DFT results

formula & space group & theory & isotropic aggregate VS [km/s] & θD from elastic constants [K] \\
\hline
Mg₅ZnS₂Te₄ & No. 8 & PET-OMat-S+D3(BJ) (machine-learned potential) & 1.997 & 219.5 \\